{"formula": "Sc4Ni5Zn", "sg": "P4/mmm", "xc": "HSE12s", "DOS within ~0.4 eV of E_F [states/eV per atom]": 0.456}
{"formula": "NaSrVF6 (sodium strontium vanadium fluoride)", "sg": "#149", "case": "neutral Na self-interstitial, 27-atom cell", "xc": "r2SCAN meta-GGA", "largest host-atom relaxation distance [Å]": 0.264}
{"formula": "stannite Cu2CdSiTe4", "sg": "#121", "case": "Cu-site Cr, 1 in 8", "xc": "r2SCAN meta-GGA", "cell spin magnetic moment [μ_B]": 5, "maximum atom-resolved spin moment [μ_B]": 4.098}
{"formula": "Zr3Ir4", "sg": "R-3", "case": "Pd substituting for Ir (14-fold site), 1 in 16", "xc": "BEEF-vdW", "DOS within ~0.4 eV of E_F [states/eV per atom]": 0.613}
{"formula": "stannite-type Cu2HgGeTe4", "case": "(100) facet, 12.3 Å film", "xc": "r2SCAN meta-GGA", "mean distance to the closest neighbouring atom [Å]": 2.631, "film thickness (nucleus to nucleus) [Å]": 12.77, "separation of the closest pair of atoms [Å]": 2.487}
{"formula": "SiN (silicon mononitride)", "sg": "#58", "xc": "PET-MAD-S 1.6 (machine-learned potential)", "atomic volume [Å^3/atom]": 12.5}
{"formula": "ZrTiPdIn", "sg": "P4mm", "xc": "HSE06 hybrid DFT", "DOS within ~0.4 eV of E_F [states/eV per atom]": 0.784}
{"formula": "epsilon-Fe5Al8", "case": "Fe-site Pd (12-fold site), 1 in 10", "xc": "PBEsol+DMFT", "largest long-lived d-shell local moment in the paramagnetic state [μ_B]": 1.456, "largest instantaneous d-shell magnetic moment [μ_B]": 2.119}
{"formula": "Li2ClBr", "sg": "P-4m2", "case": "neutral Br vacancy, 32-atom cell", "xc": "PBEsol+D3(BJ)", "computed largest energy gap near the Fermi level [eV]": 3.354, "computed electronic gap between occupied and empty levels [eV]": 0.897}
{"formula": "ScZr2Ni2 intermetallic", "sg": "#127", "case": "(100) facet, 14.5 Å film", "xc": "r2SCAN meta-GGA", "work function φ [eV]": 3.83}
{"formula": "chalcopyrite silver gallium selenide", "xc": "SCAN+rVV10", "computed largest energy gap near the Fermi level [eV]": 0.665, "computed electronic gap between occupied and empty levels [eV]": 0.665, "expt.": "band gap = 1.8 eV"}
{"formula": "β-uranium disilicide", "case": "(11-20) facet, 10.0 Å film", "xc": "DFT (PBEsol)", "work function φ [eV]": 3.84, "expt.": "USi2 (phase not stated): work function = 3 eV (thermionic emission)"}
{"formula": "Ti4RuNi3Si4", "sg": "Pm", "case": "neutral Si vacancy (site 4 of 4), 24-atom cell, from the pure elements", "xc": "PET-OMAD-S (machine-learned potential)", "energy of formation [eV]": 3.78}
{"formula": "YScTe3 (yttrium scandium telluride)", "sg": "#11", "case": "(010) facet, 8.4 Å film", "xc": "HSE06 hybrid DFT", "VBM depth below vacuum [eV]": 6.12}
{"formula": "MnFe5PdNi3 intermetallic", "sg": "#99", "xc": "DFT (PBEsol)", "remark": "doubtful", "DOS within ~0.4 eV of E_F [states/eV per atom]": 0.925, "near-E_F spin polarization [%]": -17.51, "polycrystalline shear modulus in the Voigt-Reuss-Hill approximation [GPa]": 106.5, "Young's modulus E in the Hill approximation [GPa]": 271.6, "elastic tensor component C11 [GPa]": 404.7, "elastic tensor component C12 [GPa]": 48.91}
{"formula": "RuRh5Al6", "sg": "Immm", "case": "Ge substituting for Al (next to 6 Rh and 2 Ru), 1 in 12", "xc": "rev-vdW-DF2", "remark": "doubtful: it includes the strain energy of another functional's geometry", "substitution energy E_sub [eV]": 1.83}
{"formula": "Ta5RhPt4", "sg": "P4/mmm", "case": "(101) surface, 11.1 Å film", "xc": "DFT (PBEsol)", "γ_surf [J/m²]": 3.05}
{"formula": "BaSiP2O8", "sg": "C2/m", "case": "Ge substituting for Si, 1 in 4", "xc": "vdW-DF2", "remark": "doubtful: it includes the strain energy of another functional's geometry", "substitution energy E_sub [eV]": 3.91}
{"formula": "Al5 As5 Ga1 Sb1", "sg": "#6", "case": "neutral vacancy on the As sublattice (site 4 of 5), 48-atom cell", "xc": "DFT (PBEsol)", "cell spin magnetic moment [μ_B]": 0.998, "maximum atom-resolved spin moment [μ_B]": 0.074}
{"formula": "juangodoyite Na2CuC2O6", "sg": "#14", "case": "Na-site Hg, 1 in 8", "xc": "HSE06 hybrid DFT", "remark": "doubtful", "computed largest energy gap near the Fermi level [eV]": 2.692}
{"formula": "Mg1 Pb1 S1 Se1", "sg": "#10", "xc": "r2SCAN meta-GGA", "conduction-band effective mass [m_e]": 0.31}
{"formula": "Ti4In9Hg intermetallic", "sg": "#6", "case": "middle pair", "xc": "r²SCAN+SOC", "remark": "doubtful: it includes the strain energy of another functional's geometry", "pairwise interaction energy ΔE_int (positive = repulsive) [eV]": 0.005}
{"formula": "TiW3N4", "sg": "Imm2", "case": "(100) surface, 7.1 Å film", "xc": "r²SCAN+D3(BJ)", "work function φ [eV]": 4.61}
{"formula": "SrBi2O4 (strontium bismuth oxide)", "sg": "#12", "xc": "DFT-LDA", "computed largest energy gap near the Fermi level [eV]": 2.545, "computed electronic gap between occupied and empty levels [eV]": 2.545}
{"formula": "Hf1 Se3 Te1 Zr1", "sg": "#6", "case": "neutral Hf self-interstitial, 24-atom cell, from the pure elements", "xc": "optB88-vdW", "remark": "doubtful: it includes the strain energy of another functional's geometry", "energy of formation [eV]": -0.76}
{"formula": "Sr2NH (strontium nitride hydride)", "sg": "#166", "xc": "DFT (PBEsol)", "atomic volume [Å^3/atom]": 19.2}
{"formula": "Ta2WMn intermetallic", "case": "slab cut parallel to the (100) plane, about 9 Å thick ({110} on the underlying cubic axes)", "xc": "r2SCAN meta-GGA", "DOS within ~0.2 eV of E_F [states/eV per atom]": 0.758}
{"formula": "Sr3SiO5", "sg": "I4/mcm", "case": "La substituting for Sr (10-fold site), 1 in 12", "xc": "DFT (PBEsol)", "substitution energy E_sub [eV]": 1.46}
{"formula": "Zr5NiPt2 intermetallic", "sg": "#115", "xc": "DFT (PBEsol)", "enthalpy of formation [eV/atom]": -0.56}
{"formula": "BaCuZn2 intermetallic", "sg": "#166", "case": "(11-20) facet, 8.5 Å film", "xc": "DFT (PBEsol)", "γ_surf [J/m²]": 0.83}
{"formula": "Y2NiIn intermetallic", "sg": "#123", "xc": "r2SCAN meta-GGA", "enthalpy of formation [eV/atom]": -0.49}
{"formula": "LiLuNiGe (lithium lutetium nickel germanide)", "sg": "#216", "case": "(110) facet, 6.5 Å film", "xc": "r2SCAN meta-GGA", "mean distance to the closest neighbouring atom [Å]": 2.515, "film thickness (nucleus to nucleus) [Å]": 7.131, "separation of the closest pair of atoms [Å]": 2.374}